According to B3LYP-D4/C-PCM with 12 explicit outer waters, [Ni(C5H7O2)(H2O)4]⁺ dissolved in water (octahedral, triplet, ligand bound by 2 carbonyl O; ligand, in any protonation state: acetylacetonate) has a mean bond length from Ni to the ligand's carbonyl O of 2.032 Å, a d_avg(Ni–OH₂) of 2.123 Å, a total number of HBs donated to the outer solvating waters of 8 and a number of H-bonds accepted by the solute from the outer waters of 6.